First-principles data

orthorhombic Hf<sub>2</sub>Mn<sub>4</sub>InGa<sub>2</sub>C<sub>3</sub> (Cmcm)
functional: r2SCAN
total magnetic moment per atom: 0.00 μ_B/atom

YAg3PdO4 (Pnma)
functional: r²SCAN+rVV10
total magnetic moment per atom: 0.00 μ_B/atom